First-principles data

DFT-PBEsol run on GeCrTe3, sheet finished: unit cell dimension a = 6.788 angstrom, mean distance to the closest neighbouring atom = 2.584 angstrom, out-of-plane distance between the outermost atoms = 3.401 angstrom, distance from chromium to the closest atom in its first coordination shell = 2.728 angstrom, longest Cr bond length in the first coordination shell = 2.728 angstrom